{"formula": "tetragonal CuIn₂Co", "sg": "No. 123", "xc": "PBEsol", "remark": "not the ground state", "elastic constant C12 [GPa]": 101.4, "elastic constant C13 [GPa]": 109.5, "elastic constant C33 [GPa]": 142.2, "elastic constant C44 [GPa]": 63.38, "largest spin moment on one atom [μB]": 0.702, "Poisson's ratio (Hill average)": 0.350}
{"formula": "Ba2Bi3", "sg": "C2/m", "xc": "PBEsol", "density of states within about 0.4 eV of the Fermi level [states/eV per atom]": 0.438, "highest zone-centre vibration of the computed cell [cm⁻¹]": 109.5}
{"formula": "tetragonal InPt₂Sc", "sg": "No. 123", "xc": "SOGGA", "density of states within about 0.2 eV of the Fermi level [states/eV per atom]": 0.423, "mean Fermi velocity [10⁵ m/s]": 5.770, "shear modulus (Hill average) [GPa]": 51.84, "Young's modulus (Hill average) [GPa]": 140.8, "elastic constant C11 [GPa]": 200.4, "elastic constant C12 [GPa]": 167.5}
{"formula": "tetragonal PbBaCl₄", "sg": "No. 123", "xc": "optB88-vdW", "formation energy [eV per atom]": -2.1}